Computed values

## orthorhombic MoCr2Ge6 (001) (space group C222), 6.7 Å film
SevenNet-0 (machine-learned potential) results
specific surface energy: 1.0 J/m^2

## tetragonal ZnCdO2 (110) (space group P4/mmm), 11.5 Å film
GGA-PBE results
specific surface energy: 0.4 J/m^2

## trigonal RuCo2 (0001) (space group P-3m1), 18.3 Å film
DFT-LDA results
remark: not the ground state; doubtful: it includes the strain energy of another functional's geometry
specific surface energy: 2.9 J/m^2

## ZrSiSe (space group P4/nmm), (001) surface, 16.7 Å film
r2SCAN meta-GGA results
remark: doubtful: it includes the strain energy of another functional's geometry
specific surface energy: 0.1 J/m^2

## TiTaSi4 (space group P2/c), (010) surface, 8.6 Å film
r2SCAN meta-GGA results
remark: doubtful: it includes the strain energy of another functional's geometry
specific surface energy: 2.4 J/m^2

## orthorhombic Fe2CoNiB2 (110) (space group Fmm2), 7.2 Å film
GGA-PBE results
specific surface energy: 2.4 J/m^2

## monoclinic Bi2Sb2Se3Te3 (010) (space group Cm), 8.4 Å film
WC results
remark: doubtful: it includes the strain energy of another functional's geometry
specific surface energy: 0.3 J/m^2

## rhombohedral Al5As4Sb (11-20) (space group R3m), 8.2 Å film
revPBE+D3(BJ) results
remark: doubtful: it includes the strain energy of another functional's geometry
specific surface energy: 1.0 J/m^2

## potarite (PdHg) (space group P4/mmm), (110) surface plane, 8.5 Å film
GGA-PBE results
remark: doubtful: it includes the strain energy of another functional's geometry
specific surface energy: 0.6 J/m^2

## TaNbSb2 (space group Imm2), (100) surface, 7.4 Å film
GGA-PBE results
remark: doubtful: it includes the strain energy of another functional's geometry
specific surface energy: 1.6 J/m^2

## Mg2Si (space group Fm-3m), (110) surface, 4.5 Å film
SCAN results
remark: doubtful: it includes the strain energy of another functional's geometry
specific surface energy: 0.8 J/m^2

## tetragonal NaMnP (100) (space group P4/nmm), 5.6 Å film
r2SCAN meta-GGA results
remark: doubtful: it includes the strain energy of another functional's geometry
specific surface energy: 0.8 J/m^2

## L12 PtAu3 (space group Pm-3m), (111) surface, 9.3 Å film
GGA-PBE results
specific surface energy: 1.2 J/m^2

## tetragonal TaNbC2 (110) (space group P4/mmm), 6.7 Å film
PET-OMat-S (machine-learned potential) results
specific surface energy: 1.2 J/m^2

## PtPdGeSi (space group Pmn21), (100) surface, 3.6 Å film
GGA-PBEsol results
specific surface energy: 1.2 J/m^2

## copper (110), 3.8 Å film
CHGNet 0.3.0 (machine-learned potential) results
specific surface energy: 1.2 J/m^2
lab value: Cu (Fm-3m): mean surface energy 1.7 J/m² (solid-vapor)